* hydrogenated amorphous silicon carbonitride (a-SiCN:H, 39 at.% H, Si36N22C28H54 cell), reaction Si-H + H2S → Si-SH + H2 of one molecule with one Si-H bond, at one 1.49 Å bond picked for a low transition state, with the attacked Si bonded to 1 H, 2 N and 1 C, and the leaving H to 1 Si, with the molecule beside it, before it reacts: r2SCAN+rVV10 (remark: the glass is a bond-switching model) d(Si–H) between the attacked and leaving atoms 1.49 Å, Si···S separation of the attacked centre and the guest molecule's S 4.42 Å, distance between the attacking molecule's sulfur and the transferring hydrogen 1.34 Å, internuclear distance r between the leaving and transferred H atoms 3.11 Å
* hydrogenated amorphous silicon carbonitride (a-SiCN:H, 21 at.% H, Si46N32C26H28 cell), reaction Si-H + HF → Si-F + H2 of one molecule with one Si-H bond, at one 1.49 Å bond picked as typical, with the attacked Si bonded to H at 1.49, N at 1.81, C at 1.94 and C at 2.13 Å, and the leaving H to 1 Si, with the molecule beside it, before it reacts: r2SCAN+rVV10 (remark: the glass is a bond-switching model) d(Si–H) between the attacked and leaving atoms 1.49 Å, Si···F separation of the attacked centre and the guest molecule's F 5.55 Å, distance between the attacking molecule's fluorine and the transferring hydrogen 1.15 Å, internuclear distance r between the leaving and transferred H atoms 5.57 Å
* amorphous hydrogenated silicon nitride (SiN:H) with 20 atomic percent hydrogen (simulation cell Si44N62H26), reaction Si-H + H2 → Si-H + H2 of one molecule with one Si-H bond, at one 1.47 Å bond picked for a low product, with the attacked Si bonded to 1 H and 3 N, and the leaving H to 1 Si, with the molecule beside it, before it reacts: r2SCAN+rVV10 (remark: the glass is a bond-switching model) d(Si–H) between the attacked and leaving atoms 1.47 Å, distance between the attacked Si and the attacking H of the molecule 4.05 Å, interatomic distance between the reacting molecule's attacking H and the migrating H 0.75 Å, internuclear distance r between the leaving and transferred H atoms 3.31 Å
* hydrogenated amorphous silicon carbide (SiC:H) with 42% H (modelled as Si40C44H60), reaction Si-H + HF → Si-F + H2 of one molecule with one Si-H bond, at one 1.49 Å bond picked for a low transition state, with the attacked Si bonded to H at 1.49, C at 1.86, C at 1.90 and C at 1.92 Å, and the leaving H to 1 Si, with the molecule beside it, before it reacts: r2SCAN+rVV10 (remark: the glass is a bond-switching model) d(Si–H) between the attacked and leaving atoms 1.52 Å, Si···F separation of the attacked centre and the guest molecule's F 3.30 Å, distance between the attacking molecule's fluorine and the transferring hydrogen 0.95 Å, internuclear distance r between the leaving and transferred H atoms 1.56 Å